Computed values

HISS run on an interstitial O2 molecule in amorphous InGaZnO4, at a site beside a void where it rests at charge 0 as a triplet O2 molecule, with O bonded to no metal, and O bonded to Zn at 2.25 Å (remark: a learned potential made the glass; not checked against measurements, and a related check on crystals missed; one site in one model) finished: transition level below conduction band (0/-2) = 1.12 eV, transition level below conduction band (0/-1) = 1.33 eV, transition level below conduction band (-1/-2) = 0.91 eV
DD-PBE0 run on amorphous In2O3 containing an H_i defect, simulation cell of 180 atoms, sample ID 6 (remark: a learned potential made the glass; not checked against measurements) finished: transition level below conduction band (+1/-1, between each charge's most stable site, counting only the hydride at -1) = -1.00 eV, transition level below conduction band (+1/-1, between each charge's most stable site) = -0.83 eV
r2SCAN run on N_O in amorphous In-Ga-Zn-O (In:Ga:Zn = 2:2:1), O site, original bond lengths 1.86 Å (Ga), 2.09 Å (In), 2.23 Å (In) (remark: a learned potential made the glass; not checked against measurements, and a related check on crystals missed; a single hole may be bound too weakly; one site in one model; includes a lasting rearrangement of the glass) finished: transition level below conduction band (+1/0) = 1.05 eV, transition level above valence band (+1/0) = 0.56 eV
HISS run on hydrogen-occupied oxygen vacancy (one H) in a-In-Ga-Zn-O, metal atomic ratio In:Ga:Zn = 1:4:1, averaged over sites (remark: a learned potential made the glass; not checked against measurements; some of its traps are shallow in r2SCAN, and may ionise in a larger cell) finished: transition level below conduction band (+1/-1) = -0.22 eV, transition level below conduction band (+1/-1, after any downhill hop at each charge) = -0.29 eV
DD-PBE0 run on N_O in amorphous In-Ga-Zn-O (In:Ga:Zn = 1:3:2), O site originally coordinated by three Ga atoms at 1.87, 1.87 and 1.88 Å (remark: a learned potential made the glass; not checked against measurements, and a related check on crystals missed; one site in one model) finished: transition level below conduction band (+1/-1) = 1.92 eV, transition level above valence band (+1/-1) = 2.16 eV
DD-PBE0 run on substitutional N on the O site in amorphous Ga-Zn-O (Ga:Zn = 1:1), at an O position whose bonds measured 1.92 and 1.96 Å to Ga and 2.00 and 2.21 Å to Zn before the defect was created (remark: a learned potential made the glass; not checked against measurements, and a related check on crystals missed; a single hole may be bound too weakly; one site in one model) finished: transition level below conduction band (+1/0) = 2.52 eV, transition level below conduction band (0/-1) = 2.26 eV, transition level above valence band (+1/0) = 1.67 eV, transition level above valence band (0/-1) = 1.93 eV
HSE06 run on substitutional F on the O site in amorphous In-Ga-O (In:Ga = 2:1), at an O position whose bonds measured 1.87 and 1.89 Å to Ga and 2.41 and 2.47 Å to In before the defect was created (remark: a learned potential made the glass; not checked against measurements; one site in one model) finished: transition level below conduction band (+1/-1) = -0.47 eV
r2SCAN+rVV10 + spin-orbit coupling run on freestanding monolayer h-BN with Au substituted at the N site (remark: the conduction band edge is a weakly bound state; such values missed their lab check) finished: transition level below conduction band (+2/+1) = 6.67 eV, transition level below conduction band (+1/0) = 4.00 eV, transition level below conduction band (0/-1) = 0.66 eV
HISS run on N_O in amorphous In-Ga-Zn-O (In:Ga:Zn = 5:1:3), O site, original bond lengths 1.88 Å (Ga) and 2.16, 2.18, 2.23 Å (In) (remark: a learned potential made the glass; not checked against measurements, and a related check on crystals missed; one site in one model) finished: transition level below conduction band (+1/-1) = 0.81 eV, transition level above valence band (+1/-1) = 2.13 eV
DD-PBE0 run on peroxide defect formed by hole self-trapping (charge state +2) in a-Ga2O3, on atoms within a few Å of an O site at the top of the valence band, originally bonded to Ga at 1.78 Å, Ga at 1.78 Å (remark: a learned potential made the glass; not checked against measurements, and a related check on crystals missed; one site in one model) finished: transition level below conduction band (+2/0) = 3.20 eV, transition level above valence band (+2/0) = 1.77 eV
HSE06 run on O-site vacancy in 5:1 In:Zn amorphous oxide (cation atomic ratio), simulation cell of 174 atoms, sample ID 6 (remark: a learned potential made the glass; not checked against measurements; the RPA puts such levels lower in energy) finished: transition level below conduction band (+2/0, between each charge's most stable site) = -0.74 eV
HSE06 (relaxed in HSE06) run on substitutional N on the O site in amorphous In-Ga-O (In:Ga = 1:1), O site originally coordinated by three Ga atoms at 1.85, 1.88 and 2.04 Å (remark: a learned potential made the glass; not checked against measurements, and a related check on crystals missed; one site in one model) finished: transition level below conduction band (+1/0) = 0.17 eV, transition level below conduction band (0/-1) = 0.80 eV, transition level above valence band (+1/-1) = 2.34 eV, transition level above valence band (+1/0) = 2.66 eV, transition level above valence band (0/-1) = 2.02 eV